Simulation summary

At the r²SCAN+rVV10 level, BiClSr2 (space group R-3m) shows a highest nuclear quadrupole resonance frequency of ²⁰⁹Bi of 39.0 MHz.